Calculated properties

PBEsol on HSE06 geometries gives Sn on Hf's site in HfSiO4 [I41/amd] (charge +1, spin 1/2, about C1 symmetry, nucleus: Sn with 7 O at 2.04 to 2.22 Å, part of the defect, 2.81 Å from the atom with the most spin) a net spin on the atom (in its Voronoi cell) of 0.000 electrons.
r2SCAN on HSE06 geometries predicts that Lu on Hf's site next to Sn on Hf's site in monoclinic HfO2 [P21/c] (charge 0, spin 1/2, about C1 symmetry, nucleus: Hf with 7 O at 2.03 to 2.21 Å, 2.21 Å from the atom with the most spin) has a net spin on the atom (in its Voronoi cell) of -0.006 electrons.
r2SCAN on HSE06 geometries predicts that the B–B complex (B(C)–B(Si)) in 3C-silicon carbide (3C polytype, charge +1, spin 1/2, about Cs symmetry, nucleus: C with 4 Si at 1.88 to 1.90 Å, 3.09 Å from the atom with the most spin, mean of 2 alike) (remark: probably depends on the cell's size) has a net spin on the atom (in its Voronoi cell) of 0.065 electrons.
DD-PBE0 on HSE06 geometries predicts that Na substituting for Al in α-aluminum oxide [R-3c, No. 167] (charge -1, spin 1/2, about C1 symmetry, nucleus: Al with 6 O at 1.78 to 2.03 Å, 1.96 Å from the atom with the most spin) has a net spin on the atom (in its Voronoi cell) of -0.007 electrons.
PBEsol on HSE06 geometries predicts that the Ga–Cu complex (Ga(Si)–Cu(i)) in low quartz (silica) (charge +1, spin 1/2, about C1 symmetry, nucleus: Ga with 4 O at 1.74 to 1.91 Å, part of the defect, 2.8 Å from the atom with the most spin) has a net spin on the atom (in its Voronoi cell) of -0.001 electrons.
PBEsol on HSE06 geometries predicts that Fe substituting for Hf in HZO [Pc, No. 7] (polar orthorhombic phase, Hf and Zr in alternate (001) planes, charge +1, spin 5/2, about C1 symmetry, nucleus: Hf with 7 O at 2.02 to 2.29 Å, 4.07 Å from the atom with the most spin) (remark: a lower, rearranged state exists; not a gapped ground state in this method) has a net spin on the atom (in its Voronoi cell) of -0.007 electrons.
r2SCAN on HSE06 geometries gives the B–Mn complex (B(Ga)–Mn(Ga)) in alpha-gallium nitride (charge 0, spin 2, about C1 symmetry, nucleus: Ga with 4 N at 1.95 to 1.96 Å, 3.18 Å from the atom with the most spin) a net spin on the atom (in its Voronoi cell) of 0.009 electrons.
PBEsol on HSE06 geometries predicts that Au on Si's site next to Ge on Si's site in diamond cubic Si [Fd-3m] (charge 0, spin 3/2, about C3v symmetry, nucleus: Si with 4 Si at 2.35 to 2.36 Å, 5.91 Å from the atom with the most spin, mean of 3 alike) (remark: the ground state is unsure) has a net spin on the atom (in its Voronoi cell) of 0.035 electrons.
HSE06 hybrid DFT predicts that the Cl–F complex (Cl(O)–F(O)) in monoclinic zirconium dioxide [P2_1/c, No. 14] (charge -1, spin 1/2, on the O site with 3 Zr at a mean 2.09 Å and the O site with 3 Zr at a mean 2.09 Å, about C1 symmetry, nucleus: F with 3 Zr at 2.16 to 2.35 Å, part of the defect, 4.63 Å from the atom with the most spin) (remark: this charge is never the stable one) has a net spin on the atom (in its Voronoi cell) of 0.001 electrons.
r2SCAN on HSE06 geometries predicts that Si on Ga's site next to a vacancy of P in zinc-blende GaP [F-43m] (charge +1, spin 1/2, about Cs symmetry, nucleus: Si with 3 P at 2.29 Å, part of the defect and with the most spin) (remark: this charge is never the stable one) has a net spin on the atom (in its Voronoi cell) of 0.376 electrons.
PBEsol on HSE06 geometries gives the F–vacancy complex (F(O)–Vac(Mg)) in B1 magnesium oxide (charge +2, spin 3/2, about C2v symmetry, nucleus: F with 5 Mg at 2.09 to 2.18 Å, part of the defect, 3.05 Å from the atom with the most spin) (remark: HSE06, which gave the structure, may spread the hole too far) a net spin on the atom (in its Voronoi cell) of 0.000 electrons.
HSE06 hybrid DFT gives the F–In complex (F(O)–In(Sn)) in rutile tin dioxide [P4_2/mnm, No. 136] (charge +1, spin 1/2, about Cs symmetry, nucleus: Sn with 6 O at 2.04 to 2.09 Å, 4.79 Å from the atom with the most spin, mean of 2 alike) a net spin on the atom (in its Voronoi cell) of 0.000 electrons and a net d spin on the atom (in its PAW sphere) of 0.001 electrons.
HSE06 hybrid DFT predicts that Ru on Al's site in wurtzite AlN [P63mc] (charge 0, spin 1/2, about C1 symmetry, nucleus: Ru with 4 N at 2.01 to 2.10 Å, part of the defect and with the most spin) has a net spin on the atom (in its Voronoi cell) of 0.698 electrons, a net s spin on the atom (in its PAW sphere) of 0.002 electrons, a net p spin on the atom (in its PAW sphere) of 0.024 electrons and a net d spin on the atom (in its PAW sphere) of 0.602 electrons.
r2SCAN on HSE06 geometries predicts that Ni substituting for Ti in rutile titanium dioxide [P4_2/mnm, No. 136] (charge -2, spin 1, about D2h symmetry, nucleus: Ti with 6 O at 1.87 to 2.01 Å, 2.9 Å from the atom with the most spin, mean of 2 alike) has a net spin on the atom (in its Voronoi cell) of 0.001 electrons.
HSE06 hybrid DFT predicts that the Y–Y complex (Y(La)–Y(La)) in hexagonal lanthana (charge +1, spin 1/2, about Cs symmetry, nucleus: Y with 7 O at 2.22 to 2.89 Å, part of the defect, 2.56 Å from the atom with the most spin, mean of 2 alike) has a net spin on the atom (in its Voronoi cell) of -0.012 electrons, a net s spin on the atom (in its PAW sphere) of -0.002 electrons, a net p spin on the atom (in its PAW sphere) of -0.006 electrons and a net d spin on the atom (in its PAW sphere) of -0.011 electrons.
PBEsol on HSE06 geometries predicts that the F–Li complex (F(O)–Li(Ga)) in β-gallium(III) oxide [C2/m, No. 12] (charge +1, spin 1, on the Ga site with 4 O at a mean 1.84 Å and the O site with 3 Ga at a mean 1.91 Å, about Cs symmetry, nucleus: F with 1 Li at 1.88 Å and 2 Ga at 2.04 Å, part of the defect, 3.02 Å from the atom with the most spin) has a net spin on the atom (in its Voronoi cell) of 0.002 electrons.